Formula, Space group, Case, Functional, Result
ScCaSe2, R-3m, -, LDA, density of states within about 0.2 eV of the Fermi level 0.495 states/eV per atom; mean Fermi velocity 4.605 10⁵ m/s
AgY4La, P4/mmm, "(110) facet, 10.1 Å thick layer", HSE06, density of states within about 0.2 eV of the Fermi level 1.018 states/eV per atom
NbTi3, Amm2, "(010) facet, 4.7 Å thick layer", r2SCAN, density of states within about 0.2 eV of the Fermi level 1.629 states/eV per atom
ordered GaP0.5Sb0.5, -, "(010) thin film, film thickness ca. 7 Å, Miller–Bravais indices {11-20} in the hexagonal parent, B substitution at the outermost Ga positions", MGGAC, density of states within about 0.2 eV of the Fermi level 0.265 states/eV per atom
Co2MgB2, I4/mmm, "(100) facet, 6.9 Å thick layer", PBEsol, density of states within about 0.2 eV of the Fermi level 0.405 states/eV per atom
Sn3InAg, C2/m, "(001) facet, 17.4 Å thick layer", r2SCAN, density of states within about 0.2 eV of the Fermi level 0.437 states/eV per atom
Zr2HfN, Cmc21, "(100) facet, 8.0 Å thick layer", PBEsol, density of states within about 0.2 eV of the Fermi level 0.879 states/eV per atom
Sn6AsTe3S2, C2/m, "(010) facet, 6.4 Å thick layer", HSE06, density of states within about 0.2 eV of the Fermi level 0.207 states/eV per atom